| Compound | System | Method | Remark | Stable charge state across the GaN band gap [e] |
|---|---|---|---|---|
| V_N–O complex near the SiO2/polar GaN interface | 5.9 Å into the GaN from interface 2, the N face, (000-1), of GaN against SiO2 | r²SCAN | one site in one model; shallow levels aren't counted | 1 |